DFT results

Cs2LiScCl6 (space group R-3m), +2.4% biaxial strain in the (10-10) plane | PET-MAD-S 1.6 (machine-learned potential) | ΔE vs. the undeformed cell: 3.906 meV per atom | average in-plane normal stress (+ tensile, − compressive): 0.892 GPa
EuTiO3 (space group Pm-3m), +1.5% biaxial strain in the (001) plane, other dimensions held | SevenNet-l3i5 (machine-learned potential) | ΔE vs. the undeformed cell: 6.828 meV per atom | average in-plane normal stress (+ tensile, − compressive): 5.744 GPa
ordered In0.5Al0.5N (space group P3m1, no. 156), +1% uniaxial deformation along [0001], cell otherwise fixed | LDA | ΔE vs. the undeformed cell: 1.372 meV per atom | uniaxial stress (tension positive): 3.509 GPa
MgO6SnZn3 (space group R3m, no. 160), +0.5% [1-100] uniaxial strain | SevenNet-l3i5 (machine-learned potential) | ΔE vs. the undeformed cell: 0.109 meV per atom | uniaxial stress (tension positive): 0.567 GPa
selenospinel CuRh2Se4, -0.5% equibiaxial strain in (110) | CHGNet 0.3.0 (machine-learned potential) | ΔE vs. the undeformed cell: 0.130 meV per atom | average in-plane normal stress (+ tensile, − compressive): -0.213 GPa
NbO4Ti (space group Pmma, no. 51), -2.25% uniaxial deformation along [010], cell otherwise fixed | GGA-PBEsol | ΔE vs. the undeformed cell: 5.026 meV per atom | uniaxial stress (tension positive): -3.623 GPa
ordered WS1.5Se0.5 (space group P3m1, no. 156), +2% [11-20] uniaxial strain | GGA-PBE (remark: doubtful: it includes the strain energy of another functional's geometry) | ΔE vs. the undeformed cell: -0.868 meV per atom
CoPdSi2 (space group P21), +1% biaxial strain in the (001) plane | MACE-MPA-0 (machine-learned potential) | ΔE vs. the undeformed cell: 1.346 meV per atom | average in-plane normal stress (+ tensile, − compressive): 1.763 GPa
epsilon-iron monosilicide, +1.6% equibiaxial strain in (001) | GGA-PBEsol | ΔE vs. the undeformed cell: 7.407 meV per atom | average in-plane normal stress (+ tensile, − compressive): 6.871 GPa
ordered Ge0.25Si0.75O2 (space group C2/m, no. 12), -1% [001] uniaxial strain | rigid-ion Morse (force field) | ΔE vs. the undeformed cell: 0.964 meV per atom | uniaxial stress (tension positive): -3.639 GPa
B2CoNi3 (space group Fmm2, no. 42), +0.75% equibiaxial strain in (001) | SevenNet-l3i5 (machine-learned potential) | ΔE vs. the undeformed cell: 1.324 meV per atom | average in-plane normal stress (+ tensile, − compressive): 3.199 GPa
alpha-N2SZr2, +1.2% equibiaxial strain in (11-20) | PET-OMat-S+D3(BJ) (machine-learned potential) | ΔE vs. the undeformed cell: 3.471 meV per atom | average in-plane normal stress (+ tensile, − compressive): 3.192 GPa